Simulation summary

compound, symmetry, theory, density [g/cm³], energy above competing phases [meV/atom], cohesive energy [eV/atom], states at Fermi level [per eV per atom]
SrIr2O5, Pbcm, r2SCAN+rVV10, 9.82, 45, 5.44, 0.35